Relaxed structures from a DFT study of octafluorocyclobutane adsorbed on bare wurtzite ZnO(10-10)

They can include metastable forms and reference structures, such as a clean host or a free molecule. Learned potentials proposed many of the starting structures, and made any amorphous part.

A slab (C4F8O64Zn64), relaxed in r2SCAN+rVV10 with the first 64 atoms held:
140
Lattice="12.9027 0 0 0 10.3924 0 0 0 30" pbc="T T F"
O 1.611 1.972 5
O 4.837 1.972 5
O 8.062 1.972 5
O 11.288 1.972 5
O 1.611 7.168 5
O 4.837 7.168 5
O 8.062 7.168 5
O 11.288 7.168 5
Zn 1.607 0.163 5.344
Zn 4.833 0.163 5.344
Zn 8.059 0.163 5.344
Zn 11.284 0.163 5.344
Zn 1.607 5.359 5.344
Zn 4.833 5.359 5.344
Zn 8.059 5.359 5.344
Zn 11.284 5.359 5.344
Zn 3.224 2.578 5.815
Zn 6.45 2.578 5.815
Zn 9.675 2.578 5.815
Zn 12.901 2.578 5.815
Zn 3.224 7.774 5.815
Zn 6.45 7.774 5.815
Zn 9.675 7.774 5.815
Zn 12.901 7.774 5.815
O 3.22 4.541 5.964
O 6.446 4.541 5.964
O 9.671 4.541 5.964
O 12.897 4.541 5.964
O 3.22 9.737 5.964
O 6.446 9.737 5.964
O 9.671 9.737 5.964
O 12.897 9.737 5.964
O 0.003 1.941 7.765
O 3.228 1.941 7.765
O 6.454 1.941 7.765
O 9.68 1.941 7.765
O 0.003 7.137 7.765
O 3.228 7.137 7.765
O 6.454 7.137 7.765
O 9.68 7.137 7.765
Zn -0.001 5.179 7.878
Zn 3.225 5.179 7.878
Zn 6.45 5.179 7.878
Zn 9.676 5.179 7.878
Zn -0.001 10.376 7.878
Zn 3.225 10.376 7.878
Zn 6.45 10.376 7.878
Zn 9.676 10.376 7.878
Zn 1.616 2.556 8.675
Zn 4.841 2.556 8.675
Zn 8.067 2.556 8.675
Zn 11.293 2.556 8.675
Zn 1.616 7.752 8.675
Zn 4.841 7.752 8.675
Zn 8.067 7.752 8.675
Zn 11.293 7.752 8.675
O 1.612 4.53 8.758
O 4.838 4.53 8.758
O 8.064 4.53 8.758
O 11.289 4.53 8.758
O 1.612 9.726 8.758
O 4.838 9.726 8.758
O 8.064 9.726 8.758
O 11.289 9.726 8.758
O 1.615 1.932 10.555
O 4.839 1.933 10.558
O 8.066 1.933 10.561
O 11.292 1.933 10.558
Zn 1.614 5.156 10.64
Zn 4.84 5.154 10.642
Zn 8.065 5.153 10.642
Zn 11.29 5.154 10.642
O 1.614 7.129 10.559
O 4.841 7.129 10.56
O 8.066 7.128 10.56
O 11.291 7.129 10.56
Zn 1.613 10.352 10.638
Zn 4.84 10.351 10.64
Zn 8.066 10.351 10.642
Zn 11.291 10.351 10.64
Zn 0.004 2.589 11.435
Zn 3.225 2.588 11.437
Zn 6.452 2.58 11.442
Zn 9.68 2.58 11.442
Zn 0.002 7.771 11.444
Zn 3.227 7.771 11.443
Zn 6.454 7.778 11.441
Zn 9.679 7.778 11.441
O 0.002 9.73 11.549
O 3.226 9.73 11.547
O 0.001 4.546 11.553
O 3.226 4.545 11.553
O 6.452 4.538 11.552
O 9.678 4.538 11.553
O 6.452 9.736 11.552
O 9.679 9.736 11.553
O 0.001 1.946 13.335
O 3.226 1.946 13.337
O 6.451 1.944 13.357
O 9.681 1.944 13.357
O 0.008 7.14 13.361
O 3.221 7.139 13.36
O 6.452 7.139 13.354
O 9.682 7.14 13.355
Zn 0.009 5.171 13.506
Zn 3.219 5.17 13.505
Zn 6.45 5.174 13.5
Zn 9.681 5.175 13.501
Zn 3.234 10.377 13.479
Zn 6.454 10.372 13.5
Zn 9.68 10.373 13.502
Zn 12.9 10.379 13.482
Zn 1.613 2.736 14.006
Zn 4.833 2.76 13.975
Zn 8.066 2.764 13.97
Zn 11.298 2.761 13.973
Zn 1.615 7.97 13.978
Zn 4.838 7.955 13.972
Zn 8.066 7.957 13.97
Zn 11.295 7.958 13.975
O 1.614 4.553 14.328
O 4.838 4.57 14.318
O 8.066 4.573 14.316
O 11.294 4.571 14.319
O 1.615 9.784 14.318
O 4.838 9.766 14.313
O 8.066 9.766 14.319
O 11.296 9.768 14.318
F 3.02 1.218 16.217
F 0.377 1.293 16.195
F 2.974 9.509 16.875
F 0.278 9.612 16.929
C 2.457 0.326 17.053
C 0.886 0.393 17.058
C 0.914 0.926 18.541
C 2.482 0.813 18.55
F 3.114 1.974 18.738
F 0.467 2.178 18.667
F 0.303 0.127 19.417
F 2.946 10.285 19.399

A slab (C4F8O64Zn64), relaxed in r2SCAN+rVV10 with the first 64 atoms held:
140
Lattice="12.9027 0 0 0 10.3924 0 0 0 30" pbc="T T F"
O 1.611 1.972 5
O 4.837 1.972 5
O 8.062 1.972 5
O 11.288 1.972 5
O 1.611 7.168 5
O 4.837 7.168 5
O 8.062 7.168 5
O 11.288 7.168 5
Zn 1.607 0.163 5.344
Zn 4.833 0.163 5.344
Zn 8.059 0.163 5.344
Zn 11.284 0.163 5.344
Zn 1.607 5.359 5.344
Zn 4.833 5.359 5.344
Zn 8.059 5.359 5.344
Zn 11.284 5.359 5.344
Zn 3.224 2.578 5.815
Zn 6.45 2.578 5.815
Zn 9.675 2.578 5.815
Zn 12.901 2.578 5.815
Zn 3.224 7.774 5.815
Zn 6.45 7.774 5.815
Zn 9.675 7.774 5.815
Zn 12.901 7.774 5.815
O 3.22 4.541 5.964
O 6.446 4.541 5.964
O 9.671 4.541 5.964
O 12.897 4.541 5.964
O 3.22 9.737 5.964
O 6.446 9.737 5.964
O 9.671 9.737 5.964
O 12.897 9.737 5.964
O 0.003 1.941 7.765
O 3.228 1.941 7.765
O 6.454 1.941 7.765
O 9.68 1.941 7.765
O 0.003 7.137 7.765
O 3.228 7.137 7.765
O 6.454 7.137 7.765
O 9.68 7.137 7.765
Zn -0.001 5.179 7.878
Zn 3.225 5.179 7.878
Zn 6.45 5.179 7.878
Zn 9.676 5.179 7.878
Zn -0.001 10.376 7.878
Zn 3.225 10.376 7.878
Zn 6.45 10.376 7.878
Zn 9.676 10.376 7.878
Zn 1.616 2.556 8.675
Zn 4.841 2.556 8.675
Zn 8.067 2.556 8.675
Zn 11.293 2.556 8.675
Zn 1.616 7.752 8.675
Zn 4.841 7.752 8.675
Zn 8.067 7.752 8.675
Zn 11.293 7.752 8.675
O 1.612 4.53 8.758
O 4.838 4.53 8.758
O 8.064 4.53 8.758
O 11.289 4.53 8.758
O 1.612 9.726 8.758
O 4.838 9.726 8.758
O 8.064 9.726 8.758
O 11.289 9.726 8.758
O 1.617 1.933 10.56
O 4.84 1.932 10.557
O 8.066 1.933 10.558
O 11.293 1.932 10.56
Zn 1.613 5.152 10.642
Zn 4.839 5.154 10.641
Zn 8.066 5.154 10.642
Zn 11.29 5.154 10.642
O 1.611 7.126 10.559
O 4.84 7.128 10.559
O 8.066 7.128 10.559
O 11.29 7.128 10.56
Zn 1.609 10.352 10.638
Zn 4.84 10.351 10.639
Zn 8.066 10.352 10.64
Zn 11.289 10.35 10.642
Zn 0.004 2.579 11.442
Zn 3.231 2.584 11.444
Zn 6.452 2.586 11.438
Zn 9.679 2.58 11.441
Zn 0 7.777 11.441
Zn 3.225 7.771 11.439
Zn 6.453 7.773 11.442
Zn 9.677 7.777 11.442
O 3.224 9.73 11.54
O 6.453 9.731 11.547
O 0 4.537 11.553
O 3.226 4.541 11.553
O 6.452 4.543 11.553
O 9.678 4.538 11.554
O -0.001 9.735 11.552
O 9.677 9.735 11.554
O 6.459 1.948 13.342
O 0.004 1.943 13.356
O 3.232 1.945 13.351
O 9.68 1.944 13.354
O 0 7.137 13.354
O 3.225 7.134 13.353
O 6.45 7.139 13.358
O 9.674 7.142 13.356
Zn 0.003 5.173 13.502
Zn 3.231 5.167 13.503
Zn 6.447 5.171 13.504
Zn 9.677 5.177 13.501
Zn 3.214 10.374 13.472
Zn 6.458 10.379 13.484
Zn 9.676 10.373 13.503
Zn 12.9 10.371 13.5
Zn 4.847 2.743 14.009
Zn 1.62 2.758 13.978
Zn 8.067 2.764 13.971
Zn 11.293 2.764 13.971
Zn 1.614 7.953 13.973
Zn 4.835 7.957 13.966
Zn 8.061 7.961 13.977
Zn 11.29 7.956 13.972
O 1.615 4.568 14.322
O 4.84 4.562 14.328
O 8.064 4.573 14.32
O 11.29 4.572 14.318
O 1.613 9.763 14.31
O 4.835 9.774 14.288
O 8.061 9.771 14.321
O 11.289 9.765 14.32
F 5.362 1.421 16.176
F 3.243 0.897 16.41
F 3.979 8.696 16.73
C 4.47 0.728 16.908
F 6.084 9.302 16.895
C 4.825 9.614 17.207
C 4.544 1.041 18.448
C 4.647 9.897 18.747
F 5.662 1.7 18.774
F 3.479 1.659 18.955
F 3.502 9.396 19.225
F 5.669 9.529 19.518

A slab (C4F8O64Zn64), relaxed in r2SCAN+rVV10 with the first 64 atoms held:
140
Lattice="12.9027 0 0 0 10.3924 0 0 0 30" pbc="T T F"
O 1.611 1.972 5
O 4.837 1.972 5
O 8.062 1.972 5
O 11.288 1.972 5
O 1.611 7.168 5
O 4.837 7.168 5
O 8.062 7.168 5
O 11.288 7.168 5
Zn 1.607 0.163 5.344
Zn 4.833 0.163 5.344
Zn 8.059 0.163 5.344
Zn 11.284 0.163 5.344
Zn 1.607 5.359 5.344
Zn 4.833 5.359 5.344
Zn 8.059 5.359 5.344
Zn 11.284 5.359 5.344
Zn 3.224 2.578 5.815
Zn 6.45 2.578 5.815
Zn 9.675 2.578 5.815
Zn 12.901 2.578 5.815
Zn 3.224 7.774 5.815
Zn 6.45 7.774 5.815
Zn 9.675 7.774 5.815
Zn 12.901 7.774 5.815
O 3.22 4.541 5.964
O 6.446 4.541 5.964
O 9.671 4.541 5.964
O 12.897 4.541 5.964
O 3.22 9.737 5.964
O 6.446 9.737 5.964
O 9.671 9.737 5.964
O 12.897 9.737 5.964
O 0.003 1.941 7.765
O 3.228 1.941 7.765
O 6.454 1.941 7.765
O 9.68 1.941 7.765
O 0.003 7.137 7.765
O 3.228 7.137 7.765
O 6.454 7.137 7.765
O 9.68 7.137 7.765
Zn -0.001 5.179 7.878
Zn 3.225 5.179 7.878
Zn 6.45 5.179 7.878
Zn 9.676 5.179 7.878
Zn -0.001 10.376 7.878
Zn 3.225 10.376 7.878
Zn 6.45 10.376 7.878
Zn 9.676 10.376 7.878
Zn 1.616 2.556 8.675
Zn 4.841 2.556 8.675
Zn 8.067 2.556 8.675
Zn 11.293 2.556 8.675
Zn 1.616 7.752 8.675
Zn 4.841 7.752 8.675
Zn 8.067 7.752 8.675
Zn 11.293 7.752 8.675
O 1.612 4.53 8.758
O 4.838 4.53 8.758
O 8.064 4.53 8.758
O 11.289 4.53 8.758
O 1.612 9.726 8.758
O 4.838 9.726 8.758
O 8.064 9.726 8.758
O 11.289 9.726 8.758
O 1.615 1.932 10.555
O 4.838 1.933 10.559
O 8.065 1.933 10.561
O 11.291 1.933 10.557
Zn 1.614 5.156 10.64
Zn 4.84 5.154 10.642
Zn 8.065 5.153 10.642
Zn 11.289 5.155 10.642
O 1.614 7.129 10.559
O 4.841 7.129 10.56
O 8.066 7.128 10.56
O 11.291 7.129 10.56
Zn 1.613 10.352 10.638
Zn 4.839 10.351 10.64
Zn 8.066 10.351 10.642
Zn 11.291 10.351 10.641
Zn 0.004 2.59 11.433
Zn 3.224 2.588 11.438
Zn 6.45 2.579 11.443
Zn 9.679 2.58 11.442
Zn 0.002 7.771 11.443
Zn 3.227 7.771 11.443
Zn 6.453 7.778 11.441
Zn 9.679 7.778 11.441
O 0.002 9.73 11.549
O 3.225 9.73 11.548
O 0.001 4.547 11.552
O 3.226 4.545 11.553
O 6.452 4.538 11.552
O 9.678 4.538 11.553
O 6.452 9.736 11.552
O 9.679 9.736 11.554
O -0.001 1.947 13.33
O 3.224 1.945 13.339
O 6.449 1.944 13.357
O 9.68 1.944 13.356
O 0.008 7.141 13.361
O 3.22 7.139 13.36
O 6.452 7.139 13.354
O 9.682 7.141 13.355
Zn 0.009 5.172 13.505
Zn 3.218 5.17 13.506
Zn 6.45 5.173 13.5
Zn 9.681 5.176 13.501
Zn 3.232 10.377 13.481
Zn 6.454 10.372 13.5
Zn 9.681 10.373 13.503
Zn 12.9 10.38 13.482
Zn 1.611 2.736 14.007
Zn 4.832 2.759 13.977
Zn 8.065 2.764 13.97
Zn 11.297 2.762 13.97
Zn 1.615 7.972 13.979
Zn 4.838 7.955 13.972
Zn 8.066 7.957 13.97
Zn 11.295 7.959 13.975
O 1.613 4.554 14.327
O 4.837 4.57 14.318
O 8.065 4.573 14.316
O 11.293 4.571 14.318
O 1.614 9.786 14.321
O 4.838 9.765 14.311
O 8.066 9.766 14.318
O 11.297 9.769 14.32
F 0.463 1.349 16.15
F 3.11 1.233 16.253
F 2.982 9.506 16.841
F 0.291 9.728 17.023
C 2.514 0.334 17.061
C 0.949 0.49 17.066
C 1.022 1.109 18.512
F 0.772 2.423 18.521
C 2.557 0.783 18.569
F 3.349 1.823 18.829
F 0.276 0.491 19.427
F 2.838 10.161 19.394

A slab (C4F8O64Zn64), relaxed in r2SCAN+rVV10 with the first 64 atoms held:
140
Lattice="12.9027 0 0 0 10.3924 0 0 0 30" pbc="T T F"
O 1.611 1.972 5
O 4.837 1.972 5
O 8.062 1.972 5
O 11.288 1.972 5
O 1.611 7.168 5
O 4.837 7.168 5
O 8.062 7.168 5
O 11.288 7.168 5
Zn 1.607 0.163 5.344
Zn 4.833 0.163 5.344
Zn 8.059 0.163 5.344
Zn 11.284 0.163 5.344
Zn 1.607 5.359 5.344
Zn 4.833 5.359 5.344
Zn 8.059 5.359 5.344
Zn 11.284 5.359 5.344
Zn 3.224 2.578 5.815
Zn 6.45 2.578 5.815
Zn 9.675 2.578 5.815
Zn 12.901 2.578 5.815
Zn 3.224 7.774 5.815
Zn 6.45 7.774 5.815
Zn 9.675 7.774 5.815
Zn 12.901 7.774 5.815
O 3.22 4.541 5.964
O 6.446 4.541 5.964
O 9.671 4.541 5.964
O 12.897 4.541 5.964
O 3.22 9.737 5.964
O 6.446 9.737 5.964
O 9.671 9.737 5.964
O 12.897 9.737 5.964
O 0.003 1.941 7.765
O 3.228 1.941 7.765
O 6.454 1.941 7.765
O 9.68 1.941 7.765
O 0.003 7.137 7.765
O 3.228 7.137 7.765
O 6.454 7.137 7.765
O 9.68 7.137 7.765
Zn -0.001 5.179 7.878
Zn 3.225 5.179 7.878
Zn 6.45 5.179 7.878
Zn 9.676 5.179 7.878
Zn -0.001 10.376 7.878
Zn 3.225 10.376 7.878
Zn 6.45 10.376 7.878
Zn 9.676 10.376 7.878
Zn 1.616 2.556 8.675
Zn 4.841 2.556 8.675
Zn 8.067 2.556 8.675
Zn 11.293 2.556 8.675
Zn 1.616 7.752 8.675
Zn 4.841 7.752 8.675
Zn 8.067 7.752 8.675
Zn 11.293 7.752 8.675
O 1.612 4.53 8.758
O 4.838 4.53 8.758
O 8.064 4.53 8.758
O 11.289 4.53 8.758
O 1.612 9.726 8.758
O 4.838 9.726 8.758
O 8.064 9.726 8.758
O 11.289 9.726 8.758
O 1.614 1.933 10.56
O 4.839 1.933 10.56
O 8.064 1.932 10.559
O 11.292 1.933 10.559
Zn 1.612 5.156 10.641
Zn 4.838 5.155 10.641
Zn 8.063 5.156 10.639
Zn 11.291 5.157 10.639
O 1.614 7.129 10.558
O 4.841 7.129 10.56
O 8.068 7.13 10.56
O 11.292 7.129 10.557
Zn 8.064 10.35 10.641
Zn 1.614 10.351 10.641
Zn 4.84 10.35 10.642
Zn 11.29 10.351 10.64
Zn 0.001 2.578 11.443
Zn 3.226 2.582 11.441
Zn 6.452 2.582 11.44
Zn 9.678 2.577 11.439
Zn 0 7.784 11.438
Zn 3.227 7.778 11.44
Zn 6.455 7.777 11.442
Zn 9.683 7.782 11.442
O 9.677 4.536 11.545
O -0.001 4.536 11.55
O 3.225 4.54 11.552
O 6.451 4.539 11.551
O 0.001 9.741 11.553
O 3.227 9.736 11.553
O 6.452 9.734 11.553
O 9.678 9.739 11.552
O 0.006 7.145 13.34
O 9.684 7.144 13.348
O 3.223 1.946 13.355
O 6.451 1.943 13.353
O 9.68 1.944 13.354
O 12.899 1.948 13.36
O 3.229 7.143 13.353
O 6.457 7.141 13.356
Zn 0.003 5.184 13.489
Zn 3.226 5.179 13.499
Zn 6.45 5.177 13.499
Zn 9.666 5.182 13.477
Zn 3.225 10.374 13.5
Zn 6.454 10.371 13.501
Zn 9.683 10.369 13.502
Zn 12.898 10.372 13.504
Zn 1.611 2.766 13.975
Zn 4.838 2.763 13.97
Zn 8.065 2.758 13.972
Zn 11.287 2.77 13.972
Zn 11.298 7.945 14.007
Zn 1.614 7.962 13.969
Zn 4.843 7.961 13.97
Zn 8.073 7.958 13.975
O 1.611 4.577 14.315
O 4.838 4.572 14.318
O 8.064 4.568 14.311
O 11.284 4.586 14.309
O 1.612 9.771 14.319
O 4.839 9.77 14.318
O 8.067 9.768 14.321
O 11.29 9.764 14.326
F 11.847 6.774 16.197
F 9.761 6.1 16.32
F 12.671 4.28 16.787
C 10.957 6.035 16.898
F 10.584 3.619 16.963
C 11.463 4.586 17.253
C 10.936 6.406 18.428
C 11.47 4.972 18.783
F 11.763 7.399 18.76
F 9.708 6.651 18.891
F 12.693 4.978 19.321
F 10.638 4.249 19.535
